| Crystal | Space group | System | Theory | Result | measured |
|---|---|---|---|---|---|
| AuIn2Sn2 | C2/m, No. 12 | (001) facet, 12.7 Å thick film | PBE | average nearest-neighbor distance ⟨d_NN⟩ 2.976 angstrom; film thickness (nucleus to nucleus) 10.76 angstrom; closest atom–atom distance 2.910 angstrom | - |
| β-CuCl | - | (11-20) facet, 3.7 Å thick film | PBEsol | calculated smallest direct gap 1.655 eV | bulk CuCl (zincblende, F-43m): band gap 3.42 eV (4 K, exciton absorption series) |
| Ir | - | (111)-cut slab, ~11 Å thick, outermost Ir replaced by Rh | vdW-DF | D(E) averaged from about 0.2 eV below to about 0.2 eV above E_F 1.381 states/eV per atom | - |
| CaAl2Si2-type BaCd2As2 | - | (10-11) facet, 10.6 Å thick film | PBEsol | conduction band minimum below the vacuum level 3.25 eV | - |